CsSnF2Br (Cm), +1.5% uniaxial strain along [010]
functional: GGA-PBEsol
calculated Eg^dir: 2.923 eV